Simulation summary

pristine tungsten (110) substrate, surface W atom (bonded to 10 W, and to 2 C and Ru of the adsorbate; level with the adsorbate-free surface's top heavy atom) beside the adsorbed product of the step Ru(dmbd)(CO)3 → Ru(dmbd)(CO)2* + CO* (dmbd = 2,3-dimethylbutadiene), adsorbate coverage of 0.88 per nm² by r2SCAN+rVV10 (remark: the product may have lower forms) => W-W bond length (min) 2.64 Å, maximum W–W bond length 3.29 Å, shortest W–C_ads bond distance 2.25 Å, distance from W to its farthest bonded C neighbour in the adsorbate 2.26 Å, length of the W-Ru bond to the adsorbed species 2.51 Å